* L12 GaFe₃ (No. 221), (001) biaxial strain, ε = +1.5%: PBEsol net spin moment 1.73 Bohr magnetons per atom
* AlNiCuF₆ (No. 150): PBE+U net spin moment 0.22 Bohr magnetons per atom
* MnCd₄S₅ (No. 160), (0001) biaxial strain, ε = -2%: LDA+U net spin moment 0.50 Bohr magnetons per atom
* CuK₄P₂ (No. 166), keeping the K₄CdP₂ lattice: PBEsol net spin moment 0.14 Bohr magnetons per atom
* SrMn2P2 (P-3m1): PBEsol net spin moment 0.70 Bohr magnetons per atom
* V₂Cr₃O₈ (No. 4): r2SCAN net spin moment 0.92 Bohr magnetons per atom
* VSrKO₃ (No. 64): PBE+U net spin moment 0.00 Bohr magnetons per atom
* Co₂Fe₂N (No. 123): PBE net spin moment 1.57 Bohr magnetons per atom